First-principles data

m-ZrO2, complex formed by a niobium dopant on a zirconium site and a native oxygen interstitial, q = -2, S = 1/2, approximately C1 symmetry by DD-PBE0 on HSE06 geometries => N↑ − N↓ summed over all Nb atoms 0.77 electrons, N↑ − N↓ summed over all O atoms 0.19 electrons, N↑ − N↓ summed over all Zr atoms 0.04 electrons